Calculated properties

Q: What does PBEsol give for the Cu-Al-Sn compound Cu6AlSn [Pmm2, no. 25]?
A: The cell parameter a is 4.234 Å, the b-axis lattice constant is 5.311 Å and the c-axis lattice parameter is 4.587 Å.

Q: What does PBE give for the La-Pd-Zn compound LaPd2Zn [P63/mmc, no. 194]?
A: The density of states N(E) averaged over approximately EF ± 0.4 eV is 0.440 states/eV per atom.